{"formula": "(010)-oriented Mg2PdPt surface", "sg": "C2/m", "case": "6.0 Å thin film", "xc": "DFT (r2SCAN)", "remark": "doubtful: it includes the strain energy of another functional's geometry", "surface formation energy [J m⁻²]": 1.2}
{"formula": "(010)-oriented ZrGe2 surface", "sg": "Cmcm", "case": "7.4 Å thin film", "xc": "DFT-PBE", "remark": "doubtful: it includes the strain energy of another functional's geometry", "surface formation energy [J m⁻²]": 1.2}